Simulation summary

At the MACE-MPA-0 (machine-learned potential) level, rhombohedral SnMgCSe (R3m) (-0.8% uniaxial strain along [11-20]) shows a strain energy per atom of 0.367 meV per atom and a uniaxial stress (tension positive) of -0.679 GPa.
According to DFT (PBEsol), tetragonal SnHf2SiO8 (I-4m2) (+1.5% biaxial strain in the (100) plane) has a strain energy per atom of 5.967 meV per atom and an average in-plane normal stress (+ tensile, − compressive) of 5.083 GPa.
At the MACE-MPA-0 (machine-learned potential) level, WMo2GeSi5 (Cm) (-2.4% uniaxial strain along [010]) shows a strain energy per atom of 12.98 meV per atom and a uniaxial stress (tension positive) of -12.67 GPa.
At the DFT (r2SCAN) level, 3C-silicon carbide (+1.2% uniaxial strain along [110]) shows a strain energy per atom of 2.196 meV per atom and a uniaxial stress (tension positive) of 5.713 GPa.
At the PET-OMat-S (machine-learned potential) level, CoNiAl (Cm) (-1% biaxial strain in the (001) plane) shows a strain energy per atom of 1.867 meV per atom and an average in-plane normal stress (+ tensile, − compressive) of -2.646 GPa.
At the PET-OMAD-S (machine-learned potential) level, cubic aluminum phosphide (+1.5% biaxial strain in the (001) plane) shows a strain energy per atom of 3.235 meV per atom and an average in-plane normal stress (+ tensile, − compressive) of 1.690 GPa.
At the SevenNet-0 (machine-learned potential) level, Ga4Al2P3Sb3 (P-4m2) (-2.4% uniaxial strain along [110]) shows a strain energy per atom of 1.925 meV per atom and a uniaxial stress (tension positive) of -0.995 GPa.
At the PET-OMat-S (machine-learned potential) level, orthorhombic Ta2O5 (tantalum pentoxide) (Pmm2) (+2.25% shear strain between [001] and [100]) shows a strain energy per atom of 1.406 meV per atom and a shearing stress (τ) of 1.580 GPa.
At the DFT-LDA level, ferroelectric lithium tantalate (+1% uniaxial strain along [11-20]) shows a strain energy per atom of 0.664 meV per atom and a uniaxial stress (tension positive) of 2.116 GPa.
At the DFT-LDA level, 2H-SiGe (-1.2% uniaxial strain along [11-20]) shows a strain energy per atom of 1.560 meV per atom and a uniaxial stress (tension positive) of -2.038 GPa.
According to PET-MAD-S 1.6+D3(BJ) (machine-learned potential), tetragonal CdTeMoO6 (P-42_1m) (+2% biaxial strain in the (001) plane, other dimensions held) has a strain energy per atom of 6.776 meV per atom and an average in-plane normal stress (+ tensile, − compressive) of 3.728 GPa.
At the MEAM (force field) level, CoCu (P-6m2) (+2% uniaxial strain along [11-20], other dimensions held) shows a strain energy per atom of 3.978 meV per atom and a uniaxial stress (tension positive) of 5.335 GPa.